Calculated properties

HSE06 on r2SCAN geometries gives an O atom (bonded to 2 Ga and 2 Zn at 1.94 to 2.08 Å) in non-crystalline InGaZnO4 (melt-quench model no. 6, without defects) (remark: such values missed their lab check; a learned potential made the glass) a ¹⁷O QCC (C_Q) of -1.97 MHz. DFT-r2SCAN gives an O atom (bonded to 2 In, 1 Ga and 1 Zn; 3.26 Å from the defect) at an O vacancy (charge 0; the missing O was bonded to 3 In and 1 Zn; nearest metals Zn at 1.8 Å, In at 2.1 Å, In at 2.6 Å, In at 2.7 Å and Ga at 3.1 Å) in a-InGaZnO (In:Ga:Zn = 4:2:3) (remark: such values missed their lab check; a learned potential made the glass) a ¹⁷O QCC (C_Q) of -2.89 MHz and a quadrupole asymmetry parameter η of 0.59. DFT-r2SCAN predicts that an O atom (bonded to 2 In and 1 Zn at 1.96 to 2.23 Å) in a-InGaZnO (In:Ga:Zn = 3:1:1) (melt-quench model no. 3, without defects) (remark: such values missed their lab check; a learned potential made the glass; the sign means little, as η is near 1) has a ¹⁷O QCC (C_Q) of 5.00 MHz and a quadrupole asymmetry parameter η of 1. DFT-r2SCAN gives an O atom (bonded to 1 In and 2 Ga; 3.30 Å from the defect) at an O vacancy holding one H (charge -1; as H on metal; the missing O was bonded to 1 In and 2 Ga; nearest metals Ga at 1.6 Å, Ga at 2.2 Å, In at 2.5 Å, Ga at 2.7 Å and Ga at 3.5 Å) in a-InGaZnO (In:Ga:Zn = 2:3:1) (remark: such values missed their lab check; a learned potential made the glass; it may ionize in a larger cell; metals trap two of the electrons, and in HSE06 such forms are almost never as stable as charge +1) a ¹⁷O QCC (C_Q) of -3.59 MHz and a quadrupole asymmetry parameter η of 0.40. HSE06 on r2SCAN geometries predicts that an O atom (bonded to 3 In and 1 Zn at 2.06 to 2.19 Å) in a-InGaZnO (In:Ga:Zn = 2:2:1) (melt-quench model no. 5, without defects) (remark: such values missed their lab check; a learned potential made the glass; the sign means little, as η is near 1) has a ¹⁷O QCC (C_Q) of -2.79 MHz. DFT-r2SCAN gives an O atom (bonded to 2 In and 1 Ga; 1.81 Å from the defect) at interstitial H (charge +1; as a hydroxyl; nearest metals Zn at 2.3 Å, Zn at 2.6 Å, Zn at 2.6 Å, In at 2.7 Å and In at 2.8 Å) in a-InGaZnO (In:Ga:Zn = 1:1:2) (remark: such values missed their lab check; a learned potential made the glass) a ¹⁷O QCC (C_Q) of 4.55 MHz and a quadrupole asymmetry parameter η of 0.68. DFT-r2SCAN gives an O atom (bonded to 3 In; 3.83 Å from the defect) at interstitial H (charge -1; as a hydroxyl; nearest metals Zn at 2.4 Å, Ga at 2.5 Å, Ga at 2.6 Å, In at 2.8 Å and Ga at 2.8 Å) in a-InGaZnO (In:Ga:Zn = 2:1:2) (remark: such values missed their lab check; a learned potential made the glass; the structure isn't a minimum in HSE06; it may ionize in a larger cell; metals trap two of the electrons, and in HSE06 such forms are almost never as stable as charge +1; includes a lasting rearrangement of the glass) a ¹⁷O QCC (C_Q) of 4.21 MHz and a quadrupole asymmetry parameter η of 0.64. DFT-r2SCAN gives an O atom (bonded to 4 In; 3.77 Å from the defect) at interstitial H (charge +1; as a hydroxyl; nearest metals In at 2.5 Å, In at 2.6 Å, In at 2.7 Å, In at 2.7 Å and In at 2.7 Å) in amorphous In2O3 (remark: such values missed their lab check; a learned potential made the glass; the sign means little, as η is near 1) a ¹⁷O QCC (C_Q) of 1.99 MHz and a quadrupole asymmetry parameter η of 0.96.